Task: estimate the PBE0-D3(BJ) result for gaseous Sn(guan)2 (guan: N,N'-diisopropyl-2-dimethylamidoguanidinato).
Answer: shortest Sn-N distance (centre to ligand) 2.207 Å, longest Sn-N distance (centre to ligand) 2.383 Å, intrinsic atomic orbital charge on the central Sn 0.66 e and Bader charge on the central Sn 1.21 e

Q: What does PBE0-D3(BJ) give for gaseous Sn(nacnac)2 (nacnac: N,N'-dimethyl-2,4-pentanediiminato)?
A: The shortest Sn-N distance (centre to ligand) is 2.198 Å, the longest Sn-N distance (centre to ligand) is 2.340 Å, the intrinsic atomic orbital charge on the central Sn is 0.70 e and the Bader charge on the central Sn is 1.26 e.